DFT results

Compound & Space group & System & Theory & Outer atoms move out from slab middle (Ge) [Å] \\
\hline
alpha-ThSi2-type LaGe2 & I41/amd & (103) surface, ending in Ge over LaGe & r²SCAN & -0.27 \\